DFT results

- zircon-type ZrSiO4, interstitial Ti atom: DD-RSH-CAM shortest Ti–O separation, defect charge +4 1.72 angstrom, shortest Ti–O separation, defect charge +3 1.97 angstrom, shortest Ti–O separation, defect charge +2 2.02 angstrom, shortest Ti–O separation, defect charge +1 2.05 angstrom, shortest Ti–O separation, defect charge 0 2.04 angstrom, shortest Ti–O separation, defect charge -2 2.02 angstrom
- ordered inverse spinel Zn2SnO4 (space group No. 91), interstitial Ti atom: DD-RSH-CAM (remark: the guest may have taken a host atom's site; this charge state isn't settled) shortest Ti–O separation, defect charge +4 1.87 angstrom, shortest Ti–O separation, defect charge +3 1.99 angstrom
- rhombohedral LaAlO3 (space group No. 167), Ti dopant on a La site: DD-RSH-CAM shortest Ti–O separation, defect charge +1 1.82 angstrom, off-center distance of the Ti dopant, charge state +1 0.94 angstrom, shortest Ti–O separation, defect charge 0 2.02 angstrom, off-center distance of the Ti dopant, charge state 0 0.86 angstrom, shortest Ti–O separation, defect charge -1 2.15 angstrom, off-center distance of the Ti dopant, charge state -1 0.74 angstrom